crystal & case & theory & remark & C_Q(¹⁷O) [MHz] & electric-field-gradient (EFG) asymmetry η \\
\hline
amorphous InGaZnO$_{4}$ with a low mass density of 5.53 g cm⁻³ & O atom (of a hydroxyl; neighbours Ga at 1.89 Å (which has 4 O), In at 2.16 Å (6 O); H at 1.010 Å; 1.01 Å from the defect) at interstitial H (charge -1; as a hydroxyl; nearest metals Ga at 2.3 Å, Zn at 2.6 Å, In at 2.8 Å, In at 2.8 Å and Zn at 2.9 Å) & DFT-r2SCAN & such values missed their lab check; a learned potential made the glass; it may ionize in a larger cell; metals trap two of the electrons, and in HSE06 such forms are almost never as stable as charge +1; includes a lasting rearrangement of the glass & 6.06 & 0.40 \\